Calculated properties

(100)-oriented B27 TiSi surface, 13.1 Å thin film
functional: PW91
remark: doubtful: it includes the strain energy of another functional's geometry
surface energy σ: 2.4 J/m2

GaAlP2 (R3m), (11-20) surface, 5.8 Å film
functional: PET-OMat-S (machine-learned potential)
surface energy σ: 0.9 J/m2